DFT results

r2SCAN meta-GGA run on ytterbium carbide Yb₂C₃ (I4̄3d, cubic) finished: absorption of a small sphere in water (400 to 700 nm) = 42 μm²/μm³, absorption of a small sphere in water (700 to 1350 nm) = 8.6 μm²/μm³
r2SCAN meta-GGA run on intermetallic Mg₃Cu₂Zn₇ (R3̄m, rhombohedral) finished: absorption of a small sphere in water (400 to 700 nm) = 9.6 μm²/μm³, absorption of a small sphere in water (700 to 1350 nm) = 2.2 μm²/μm³
r2SCAN meta-GGA run on intermetallic Y₅MgZn₆ (Immm, orthorhombic) finished: absorption of a small sphere in water (400 to 700 nm) = 15 μm²/μm³, absorption of a small sphere in water (700 to 1350 nm) = 7.6 μm²/μm³
r2SCAN meta-GGA run on intermetallic Ca₅Cu₂Sn (I4/mcm, tetragonal) finished: absorption of a small sphere in water (400 to 700 nm) = 31 μm²/μm³, absorption of a small sphere in water (700 to 1350 nm) = 8.2 μm²/μm³
r2SCAN meta-GGA run on intermetallic LaAu₄In₃ (R3̄m, rhombohedral) finished: absorption of a small sphere in water (400 to 700 nm) = 12 μm²/μm³, absorption of a small sphere in water (700 to 1350 nm) = 3.5 μm²/μm³
r2SCAN meta-GGA run on Y2NiIrB2N2 (P-4m2) finished: absorption of a small sphere in water (400 to 700 nm) = 19 μm²/μm³, absorption of a small sphere in water (700 to 1350 nm) = 10 μm²/μm³
r2SCAN meta-GGA run on rhodium iridium zinc silicide RhIrZn₄Si₂ (P6̄m2, hexagonal) finished: absorption of a small sphere in water (400 to 700 nm) = 12 μm²/μm³, absorption of a small sphere in water (700 to 1350 nm) = 5.9 μm²/μm³
r2SCAN meta-GGA run on intermetallic Ag₅Au₂In (Pbam, orthorhombic) finished: absorption of a small sphere in water (400 to 700 nm) = 28 μm²/μm³, absorption of a small sphere in water (700 to 1350 nm) = 1.2 μm²/μm³
r2SCAN+rVV10 run on strontium calcium yttrium telluride Sr₃CaY₃Te₈ (R3̄m, rhombohedral) finished: absorption of a small sphere in water (400 to 700 nm) = 2.5 μm²/μm³, absorption of a small sphere in water (700 to 1350 nm) = 2.0 μm²/μm³
r2SCAN meta-GGA run on intermetallic Hf₃Ni₁₂Sn (P4/mmm, tetragonal) finished: absorption of a small sphere in water (400 to 700 nm) = 11 μm²/μm³, absorption of a small sphere in water (700 to 1350 nm) = 2.3 μm²/μm³
r2SCAN meta-GGA run on intermetallic CaAg₂Ga₃ (P6/mmm, hexagonal) finished: absorption of a small sphere in water (400 to 700 nm) = 17 μm²/μm³, absorption of a small sphere in water (700 to 1350 nm) = 3.2 μm²/μm³
r2SCAN meta-GGA run on intermetallic LiMg₃Zn (Cmcm, orthorhombic) finished: absorption of a small sphere in water (400 to 700 nm) = 7.1 μm²/μm³, absorption of a small sphere in water (700 to 1350 nm) = 3.4 μm²/μm³
r2SCAN meta-GGA run on TiTaGaC (P-6m2) finished: absorption of a small sphere in water (400 to 700 nm) = 12 μm²/μm³, absorption of a small sphere in water (700 to 1350 nm) = 4.9 μm²/μm³
r2SCAN meta-GGA run on copper platinum sulfide CuPtS₂ (Pmna, orthorhombic) finished: absorption of a small sphere in water (400 to 700 nm) = 11 μm²/μm³, absorption of a small sphere in water (700 to 1350 nm) = 3.7 μm²/μm³
r2SCAN meta-GGA run on intermetallic Ti₄Cu₃Au (P4mm, tetragonal) finished: absorption of a small sphere in water (400 to 700 nm) = 14 μm²/μm³, absorption of a small sphere in water (700 to 1350 nm) = 3.7 μm²/μm³
r2SCAN+rVV10 run on BiSb₂Te₃ (P3̄m1, trigonal) finished: absorption of a small sphere in water (400 to 700 nm) = 6.6 μm²/μm³, absorption of a small sphere in water (700 to 1350 nm) = 1.6 μm²/μm³
r2SCAN meta-GGA run on Pt3Sb2 (Ibam) finished: absorption of a small sphere in water (400 to 700 nm) = 15 μm²/μm³, absorption of a small sphere in water (700 to 1350 nm) = 4.1 μm²/μm³
r2SCAN meta-GGA run on intermetallic Sc₃MgAu₂ (Pmc2₁, orthorhombic) finished: absorption of a small sphere in water (400 to 700 nm) = 19 μm²/μm³, absorption of a small sphere in water (700 to 1350 nm) = 6.5 μm²/μm³
r2SCAN meta-GGA run on Mg6Zn5Sn (Immm) finished: absorption of a small sphere in water (400 to 700 nm) = 7.6 μm²/μm³, absorption of a small sphere in water (700 to 1350 nm) = 1.8 μm²/μm³
r2SCAN meta-GGA run on TaMo5 (C2/m) finished: absorption of a small sphere in water (400 to 700 nm) = 9.4 μm²/μm³, absorption of a small sphere in water (700 to 1350 nm) = 4.1 μm²/μm³
r2SCAN meta-GGA run on strontium gallium silicide SrGaSi (P6₃/mmc, hexagonal) finished: absorption of a small sphere in water (400 to 700 nm) = 12 μm²/μm³, absorption of a small sphere in water (700 to 1350 nm) = 11 μm²/μm³
r2SCAN meta-GGA run on copper scandium zirconium selenide CuScZrSe₄ (Imma, orthorhombic) finished: absorption of a small sphere in water (400 to 700 nm) = 16 μm²/μm³, absorption of a small sphere in water (700 to 1350 nm) = 1.7 μm²/μm³
r2SCAN+rVV10 run on Sr2InBi4 (I4/mmm) finished: absorption of a small sphere in water (400 to 700 nm) = 20 μm²/μm³, absorption of a small sphere in water (700 to 1350 nm) = 2.9 μm²/μm³
r2SCAN meta-GGA run on intermetallic LaScNi₄Ga₂ (P6̄m2, hexagonal) finished: absorption of a small sphere in water (400 to 700 nm) = 19 μm²/μm³, absorption of a small sphere in water (700 to 1350 nm) = 6.3 μm²/μm³
r2SCAN meta-GGA run on Y3Zn2Al (P-3m1) finished: absorption of a small sphere in water (400 to 700 nm) = 14 μm²/μm³, absorption of a small sphere in water (700 to 1350 nm) = 4.3 μm²/μm³
r2SCAN meta-GGA run on MnAlP (Pnma) finished: absorption of a small sphere in water (400 to 700 nm) = 9.8 μm²/μm³, absorption of a small sphere in water (700 to 1350 nm) = 3.5 μm²/μm³
r2SCAN meta-GGA run on Ca2RhIn3 (P63/mmc) finished: absorption of a small sphere in water (400 to 700 nm) = 19 μm²/μm³, absorption of a small sphere in water (700 to 1350 nm) = 5.6 μm²/μm³
r2SCAN meta-GGA run on TaW3 (Fm-3m) finished: absorption of a small sphere in water (400 to 700 nm) = 12 μm²/μm³, absorption of a small sphere in water (700 to 1350 nm) = 4.4 μm²/μm³
r2SCAN+rVV10 run on Ga4Bi3As (R3m) finished: absorption of a small sphere in water (400 to 700 nm) = 10 μm²/μm³, absorption of a small sphere in water (700 to 1350 nm) = 3.5 μm²/μm³
r2SCAN meta-GGA run on magnesium cobalt germanide MgCo₆Ge₆ (P6/mmm, hexagonal) finished: absorption of a small sphere in water (400 to 700 nm) = 14 μm²/μm³, absorption of a small sphere in water (700 to 1350 nm) = 4.6 μm²/μm³
r2SCAN meta-GGA run on intermetallic Fe₂NiCu (P4mm, tetragonal) finished: absorption of a small sphere in water (400 to 700 nm) = 16 μm²/μm³, absorption of a small sphere in water (700 to 1350 nm) = 4.5 μm²/μm³
r2SCAN meta-GGA run on La2Ni4PdSb3 (P-4m2) finished: absorption of a small sphere in water (400 to 700 nm) = 19 μm²/μm³, absorption of a small sphere in water (700 to 1350 nm) = 6.5 μm²/μm³